First-principles data

TaSc3Lu3O12 [#146] by MACE-MPA-0 (machine-learned potential) => transverse speed of sound in a polycrystal 3.071 km/s, elastic Debye temperature 442.2 K
Ga2Al2As3P [Cmm2] by PBEsol => transverse speed of sound in a polycrystal 3.193 km/s, elastic Debye temperature 376.2 K
RbHI2 [#15] by rVV10 => transverse speed of sound in a polycrystal 0.941 km/s, elastic Debye temperature 92.16 K
IrMn7 [#139] by PBEsol (remark: doubtful) => transverse speed of sound in a polycrystal 3.579 km/s, elastic Debye temperature 525.9 K